Computed values

1. wurtzite AlN (#186), Ru_Al, charge -2, spin 3/2, about C3v symmetry, nucleus: Al with 4 N at 1.87 to 1.91 Å, 5.26 Å from the atom with the most spin, mean of 6 alike: PBEsol on HSE06 geometries ²⁷Al nuclear quadrupole coupling constant (NQCC) 2.20 MHz, net unpaired spin inside the atomic Voronoi polyhedron 0.002 electrons
2. sapphire (Al2O3), Hf_Al–V_Al complex, charge 0, spin 1, about C1 symmetry, nucleus: Al with 6 O at 1.83 to 1.96 Å, 1.88 Å from the atom with the most spin: DFT-HSE06 ²⁷Al nuclear quadrupole coupling constant (NQCC) -1.84 MHz, η_EFG 0.43, net unpaired spin inside the atomic Voronoi polyhedron -0.004 electrons, N_s↑ − N_s↓ in the atom's PAW sphere -0.002 electrons, integrated p spin density inside the atomic PAW sphere -0.004 electrons
3. Si2N2O (#36), Al_Si–P_Si complex, charge +1, spin 1/2, about C1 symmetry, nucleus: Al with 1 O at 1.74 Å and 3 N at 1.79 to 1.92 Å, part of the defect, 1.92 Å from the atom with the most spin: DD-PBE0 on HSE06 geometries ²⁷Al nuclear quadrupole coupling constant (NQCC) 11.1 MHz, net unpaired spin inside the atomic Voronoi polyhedron -0.004 electrons